With RPBE-D3//r2SCAN+rVV10, we obtain for CH₂ on a Si(100)-(2×1) slab whose dimers each hold one OH and one H, with all OH on the same side of the row (not dissociated, surface concentration 0.85E14 cm-2) (remark: not checked against measurements; at best metastable, as a reacted form is lower in r2SCAN+rVV10; a bond of the surface opens) an adsorption energy, defined as E(adsorbate/surface) − E(surface) − E(free adsorbate) of -1.85 eV.

With optB88-vdW//rev-vdW-DF2, we obtain for SiCl₃CH₂CHCH₂ on the Co/Si-terminated (100) surface of CoSi (remark: the same calculation in rev-vdW-DF2 missed its lab check; an adsorbed state has a lower form, perhaps behind a barrier) an energy of adsorption (negative = exothermic) of -1.63 eV and a formation energy referenced to gas-phase CH₄, SiH₄, HCl and H₂ of -1.32 eV.

Calculations on BH₃ adsorbate on the clean (0001) surface of cobalt (not dissociated, surface concentration 1.19E14 cm-2) with vdW-DF2 (remark: the same calculation in r2SCAN+rVV10 missed its lab check; counts from the monomer, though the vapour can be largely dimers) yield an adsorption energy, defined as E(adsorbate/surface) − E(surface) − E(free adsorbate) of -1.26 eV.

Calculations on CH₂ precursor or gas species adsorbed on hydroxylated anatase TiO₂(001), terminal OH site density 4.7/nm² (not dissociated, surface concentration 0.78E14 cm-2) with HSE06-D3//r2SCAN+rVV10 (remark: not checked against measurements; the real surface's reconstruction is left out; at best metastable, as a reacted form is lower in r2SCAN+rVV10) yield an adsorption energy, defined as E(adsorbate/surface) − E(surface) − E(free adsorbate) of -2.61 eV.

With ωB97M-V//r2SCAN+rVV10, we obtain for O₃* on β-Ga₂O₃(010) fluorinated with 2.9 on-top and 8.7 bridging F per nm² (not dissociated, surface concentration 0.73E14 cm-2) (remark: not checked against measurements; the surface is metastable, as it has a lower form) an adsorption energy, defined as E(adsorbate/surface) − E(surface) − E(free adsorbate) of -0.73 eV.

Calculations on graphene-adsorbed CF₂ (free-standing sheet, no substrate) (not dissociated, surface concentration 0.77E14 cm-2) with r2SCAN+rVV10 (remark: not checked against measurements) yield an adsorption energy, defined as E(adsorbate/surface) − E(surface) − E(free adsorbate) of -0.21 eV.

With ωB97M-V//r2SCAN+rVV10, we obtain for WF₆ on the 2×1 reconstructed Ge(100) surface terminated by one Cl per dimer atom (not dissociated, surface concentration 0.78E14 cm-2) (remark: not checked against measurements) an adsorption energy, defined as E(adsorbate/surface) − E(surface) − E(free adsorbate) of -0.29 eV.

With optB88-vdW//rev-vdW-DF2, we obtain for AlH2(acac) adsorbed on Ni(111) (acac: acetylacetonate) (remark: the same calculation in rev-vdW-DF2 missed its lab check; a bond is so stretched that an adsorbate may be little more than its pieces; a pose with a barely broken bond is lower; some starts fell apart, so it may be short-lived) an energy of adsorption (negative = exothermic) of -2.08 eV and a ΔE_form (ref. Al(s), CH₄(g), H₂O(g), H₂(g)) of 1.81 eV.

Calculations on octafluorocyclobutane adsorbed on α-quartz SiO2(0001) with 9.7 geminal silanols per nm² (not dissociated, surface concentration 0.70E14 cm-2) with rev-vdW-DF2//r2SCAN+rVV10 (remark: the same calculation in r2SCAN+rVV10 missed its lab check) yield an adsorption energy, defined as E(adsorbate/surface) − E(surface) − E(free adsorbate) of -0.25 eV.

With r2SCAN+rVV10, we obtain for ZnMe2 adsorbed on hydroxylated α-Al2O3(0001), with 15.3 bridging OH per nm² (not dissociated, surface concentration 0.73E14 cm-2) (remark: not checked against measurements) an adsorption energy, defined as E(adsorbate/surface) − E(surface) − E(free adsorbate) of -0.78 eV.

Calculations on SiCl(CH3)3 adsorbed on Ru(0001) with RPBE//rev-vdW-DF2 (remark: the same calculation in rev-vdW-DF2 missed its lab check) yield an energy of adsorption (negative = exothermic) of 0.27 eV and a formation energy referenced to gas-phase CH₄, SiH₄, HCl and H₂ of 0.36 eV.

Calculations on GeH₄ on am-InGaZnO₄ with a surface OH concentration of 6.9×10¹⁴ cm⁻² (not dissociated, surface concentration 0.86E14 cm-2) with rev-vdW-DF2//r2SCAN+rVV10 (remark: not checked against measurements; one small patch, and a learned potential made the glass; the surface is metastable, as it has a lower form) yield an adsorption energy, defined as E(adsorbate/surface) − E(surface) − E(free adsorbate) of -0.30 eV.